Lu2YCu (P4/mmm); DFT-r2SCAN (remark: the magnetic order is undecided); largest atomic magnetic moment 0.23 μ_B; μ_0M_s 0.08 T; magnitude of the spin polarization at the Fermi level 2 %; energy change from FM to the most stable non-FM ordering 1 meV per magnetic atom
Rb2Ba4O (No. 21); r2SCAN+rVV10; largest atomic magnetic moment 0.02 μ_B; μ_0M_s 0.02 T; magnitude of the spin polarization at the Fermi level 7 %
MoB2C (No. 166); DFT-r2SCAN; largest atomic magnetic moment 1.56 μ_B; μ_0M_s 0.00 T; magnitude of the spin polarization at the Fermi level 0.0 %; energy change from FM to the most stable non-FM ordering -38 meV per magnetic atom
Ni3RhH4 (No. 221); DFT-r2SCAN; largest atomic magnetic moment 0.22 μ_B; μ_0M_s 0.17 T; magnitude of the spin polarization at the Fermi level 53 %; energy change from FM to the most stable non-FM ordering 1 meV per magnetic atom
tau-MnAl (P4/mmm); DFT-r2SCAN; largest atomic magnetic moment 3.16 μ_B; μ_0M_s 0.00 T; magnitude of the spin polarization at the Fermi level 0.0 %; energy change from FM to the most stable non-FM ordering -48 meV per magnetic atom; vs measured: MnAl (L1_0, P4/mmm): saturation magnetisation 0.704 T; MnAl (τ, P4/mmm): ordered moment 1.94 μB (for Mn)
LiCl2 (No. 136); r2SCAN+rVV10; largest atomic magnetic moment 0.40 μ_B; μ_0M_s 0.17 T; energy change from FM to the most stable non-FM ordering 2.9 meV per magnetic atom
GdIrH6 (No. 216); DFT-HSE06; largest atomic magnetic moment 6.94 μ_B; μ_0M_s 0.98 T; energy change from FM to the most stable non-FM ordering 1 meV per magnetic atom
TiTcCo (No. 46); DFT-r2SCAN (remark: the magnetic order is undecided); largest atomic magnetic moment 0.16 μ_B; μ_0M_s 0.00 T; magnitude of the spin polarization at the Fermi level 0.0 %; energy change from FM to the most stable non-FM ordering -0.3 meV per magnetic atom